Simulation summary

TiSnSe4 (titanium tin selenide) in P3m1, No. 156, neutral Se-on-Sn antisite defect, 24-atom cell
functional: PBE+D3(BJ)
mean outward shift of the defect site's first shell of neighbours: -0.033 Å
largest shift of a host atom: 0.042 Å

face-centered cubic Ru, (001) facet, 9.4 Å film
functional: DFT (LDA)
density of states within about 0.2 eV of the Fermi level: 1.447 states/eV per atom

ordered NaCl0.5Br0.5 in R-3m, No. 166, (11-20) facet, 8.0 Å film
functional: HSE06@PBE
computed smallest direct gap: 5.227 eV

Mg2SnSiN4 in I-4, No. 82, (100) facet, 9.4 Å film
functional: DFT-PBEsol
mean distance to the nearest neighbour: 1.865 Å
distance between the film's outermost nuclei: 8.607 Å
shortest distance between two atoms: 1.728 Å